Simulation summary

r2SCAN+rVV10 gives a surface Rh atom (bonded to 9 Rh, and to C of the adsorbate; 0.1 Å above the adsorbate-free surface's top heavy atom) beside the adsorbed product of the step OMe* → O* + CH3* (earlier: OMe is adsorbed alone) on bare Rh(111) surface (areal coverage of 1.01 per square nanometer) (remark: the product may have lower forms) a smallest bonded Rh–Rh distance of 2.65 Å, a largest bonded Rh–Rh distance of 2.74 Å and an interatomic distance of the Rh-C bond (substrate to adsorbate) of 2.10 Å.